Si(100)-(2×1):Cl with one Cl per dimer atom, etch step (*Ge)(*Si)(*SiCl)SiCl + HCl(g) → (*Ge)(*SiCl)SiCl2 + *SiH (HCl breaking the Si-Si back bond; Ge in place of one of the site's Si neighbours), cell area 1.18 nm² by r2SCAN+rVV10 → change in surface-normal dipole per cell at the TS vs. the pre-reaction surface (outward positive) -0.05 e Å, transition-state Hirshfeld charge of the reacting chlorine atom -0.15 e, transition-state Hirshfeld charge of the reacting hydrogen atom -0.04 e, change in surface-normal dipole per cell with products adsorbed vs. the pre-reaction surface (outward positive) 0.00 e Å